Calculated properties

We ran r2SCAN meta-GGA on a monoclinic Cu2C5NH4SCl(0 1 0) slab (#7) (outermost layer Cl, subsurface Cu and Cu, from the bulk band edges) and found that its electron affinity is 3.55 eV. When a delafossite CuInO2(01-15) slab (outermost layer a half layer of Cu, subsurface InO2, from the bulk band edges) is calculated with r2SCAN meta-GGA, the electron affinity is 4.09 eV. We ran HSE06 hybrid DFT on a monoclinic LiInW2O8(0 1 0) slab (#15) (outermost layer 4 O, subsurface In, from the bulk band edges) and found that its electron affinity is 3.70 eV. We ran HSE06 hybrid DFT on the (0001) surface of W3MoSe4S4 (P-6m2) (ending in Se over W, from the bulk band edges) and found that its electron affinity is 4.14 eV. When a monoclinic Sr2Zn2As3(0 0 1) slab (#12) (outermost layer Sr, subsurface As, from the bulk band edges) is calculated with HSE06 hybrid DFT, the electron affinity is 2.67 eV. When a tetragonal K2PdBr4(1 1 0) slab (#123) (outermost layer a half layer of K, subsurface Br, from the bulk band edges) is calculated with HSE06 hybrid DFT, the electron affinity is 3.13 eV. We ran r²SCAN+rVV10 on the (001) surface of Pb3SnTe4 (P4/mmm) (ending in PbTe over SnTe, from the bulk band edges) and found that its electron affinity is 3.50 eV. When a monoclinic K2NaCo(CN)6(0 0 1) slab (#14) (outermost layer N, subsurface K and C, from the bulk band edges) is calculated with HSE06 hybrid DFT, the electron affinity is 1.31 eV. When a tetragonal Sr2HfGeO6(0 0 1) slab (#123) (outermost layer HfO2, subsurface SrO, from the bulk band edges) is calculated with r2SCAN meta-GGA, the electron affinity is 2.48 eV. We ran r2SCAN meta-GGA on the (100) surface of ScNbIr2Sb2 (Pmn21) (ending in ScNbIr2Sb2 over ScNbIr2Sb2, from the bulk band edges) and found that its electron affinity is 3.56 eV. We ran r²SCAN+rVV10 on a β-ReCl4(0 1 0) slab (outermost layer 2 Cl, subsurface 2 Cl, from the bulk band edges) and found that its electron affinity is 5.44 eV. We ran HSE06 hybrid DFT on a trigonal Ho2O2S(01-11) slab (#164) (outermost layer O, subsurface Ho, from the bulk band edges) (remark: 4f levels left out) and found that its electron affinity is 1.95 eV. We ran HSE06 hybrid DFT on a triclinic C26H22Bi2Br6S4(0 1 0) slab (#2) (outermost layer H, subsurface H, C, H, H, CHS, 2 C (out of C2Br) and C, from the bulk band edges) and found that its electron affinity is 2.67 eV. When the (10-1) surface of CsTi2Cl7 (P21/m) (ending in Cl over 2 Cl, from the bulk band edges) is calculated with r²SCAN+U+rVV10, the electron affinity is 4.35 eV. We ran r2SCAN meta-GGA on a tetragonal Y2Zr8O19(0 0 1) slab (#115) (outermost layer O, subsurface Y, from the bulk band edges) and found that its electron affinity is 5.09 eV. When the (010) surface of BaIn2(P2O7)2 (C2/c) (ending in half a plane of O over half a plane of Ba, 2 P, half a plane of O and 2 O, from the bulk band edges) is calculated with HSE06 hybrid DFT, the electron affinity is 1.63 eV.